Calculated properties

Formula, Case, Functional, Remark, Activation barrier (from the adsorbed state) [eV], Transition-state energy (relative to the separated reactants) [eV], Reverse barrier (from the adsorbed products) [eV]
α-cristobalite SiO2(101) slab with 4.9 single Si–OH groups per square nanometer of surface, "reaction O-WF5* + Me2NNH2 → O-WF4(NHNMe2)* + HF (co-reactant's ligand exchange; following O-H* + WF6 → O-WF5* + HF; the grafted W is bonded to one O of the surface), 1.63 nm² cell", rev-vdW-DF2//r²SCAN+rVV10, r2SCAN+rVV10 missed its lab check on barriers, 1.07, -0.05, 0.66